We ran HSE06+D3(BJ) on ZrTe2 (P63mc) and found that its lowest optical-branch frequency at the BZ center (negative for an imaginary mode) is 26.50 1/cm.